DFT results

WSi$_2$ (tungsten silicide) [I4/mmm], random substitution of silicon by phosphorus, 3.2 per 100 lattice sites, or 5% of the Si sites by DFT (PBEsol) => typical nearest-neighbour P–P separation 5.14 Å, typical d$_{NN}$(P→W) 2.56 Å, typical d$_{NN}$(P→Si) 2.61 Å, typical nearest-neighbour W–W separation 3.20 Å, typical d$_{NN}$(W→Si) 2.60 Å, typical nearest-neighbour Si–Si separation 2.59 Å
Ti [P6$_3$/mmc], random substitution of titanium by phosphorus, 6.2 per 100 lattice sites by DFT (PBEsol) (remark: many defects may have changed form on relaxing; a cell changed shape, which a film might not allow) => typical nearest-neighbour P–P separation 3.93 Å, typical d$_{NN}$(P→Ti) 2.56 Å, typical nearest-neighbour Ti–Ti separation 2.71 Å
NiSi (nickel silicide) [Pnma], random substitution of silicon by phosphorus, 3.1 per 100 lattice sites, or 6% of the Si sites by DFT (PBEsol) => typical nearest-neighbour P–P separation 4.58 Å, typical d$_{NN}$(P→Si) 2.67 Å, typical d$_{NN}$(P→Ni) 2.21 Å, typical nearest-neighbour Si–Si separation 2.65 Å, typical d$_{NN}$(Si→Ni) 2.27 Å, typical nearest-neighbour Ni–Ni separation 2.64 Å